Simulation summary

NiCu3Al4 (Pmmm, No. 47), +1.2% strain applied along the [100] axis by PW91 => theoretical band gap 0.00 eV
HfPtSi (F-43m), on the lattice of TiPtSi by PBEsol0 => theoretical band gap 2.90 eV
WRuIr2O8 (Cmmm, No. 65), +1% (010) biaxial strain by r²SCAN => theoretical band gap 0.00 eV
Li2CuO2 (C2/c, No. 15), uniaxially strained by -1.5% along [100], zero transverse strain by WC => theoretical band gap 0.00 eV
KNaH2Te2 (Pm, No. 6), +2.4% strain applied along the [010] axis by GW (G0W0 from PBE) => theoretical band gap 3.74 eV
Pt3NiGe2Si2 (Pm, No. 6), -1.2% strain applied along the [001] axis by GGA-PBEsol => theoretical band gap 0.00 eV
MgZn2SSe2 (P3m1, No. 156) by PBE0 => theoretical band gap 3.46 eV
NbZrO4 (P-4m2, No. 115), +2.4% (001) biaxial strain by BLYP => theoretical band gap 0.00 eV
HfSi2O6 (C2, No. 5) by HSE => theoretical band gap 6.83 eV
MoGePt (I4mm, No. 107) by GGA-PBEsol => theoretical band gap 0.00 eV
LaAlTa2S8 (Cm, No. 8) by GGA-PBE => theoretical band gap 0.97 eV
NaOH (P4/nmm, No. 129) by HSE06@PBE => theoretical band gap 5.21 eV
Ba2YPaO6 (Fm-3m, No. 225), at a pressure of 2.5 GPa by WC => theoretical band gap 3.59 eV
BaPbSn2O6 (P4/mmm, No. 123), +1% strain applied along the [001] axis by PBE0 => theoretical band gap 3.39 eV
InGa2As3 (Pm, No. 6), Pm chemical order, 50% hetero-pairs by mBJ => theoretical band gap 0.96 eV
Tl2FBr (P4/mmm) by HSEsol => theoretical band gap 1.93 eV